Crystal; Space group; Case; Theory; Result
Y6Bi2O7; P-4m2; -; r²SCAN, from the optical spectrum; plasma frequency of the Drude term 4.12 eV
Mg1 P4 Zr3; Pm-3m, cubic; -; r²SCAN; net spin moment 0.00 μB/atom
Fe1 Ge2 Mn1; P2_1, monoclinic; (100) facet; r²SCAN; E_surf 1.09 J m⁻²
Bi8Zr3Ti5O28; P1; -; HSE; calculated E_gap 4.06 eV